compound & space group & case & functional & remark & calculated energy gap E$_{g}$ at 15% elongation (top of the filled states to bottom of the empty states, vanishing if the solute adds free electrons or holes) [eV] & calculated energy gap E$_{g}$ at 17.5% elongation (top of the filled states to bottom of the empty states, vanishing if the solute adds free electrons or holes) [eV] & calculated energy gap E$_{g}$ at 18.8% elongation (top of the filled states to bottom of the empty states, vanishing if the solute adds free electrons or holes) [eV] & calculated energy gap E$_{g}$ at 20% elongation (top of the filled states to bottom of the empty states, vanishing if the solute adds free electrons or holes) [eV] \\
\hline
elemental silicon (Si) & No. 227 & ordered alloy with Se substituting for 1 of 16 Si atoms, neutral Si15Se cell of symmetry F-43m, in tension along [111], other stresses relaxed & r²SCAN & the structure may change to another form before the highest stress; on a k-mesh that may miss the band edges & 0.00 & 0.00 & 0.00 & 0.00 \\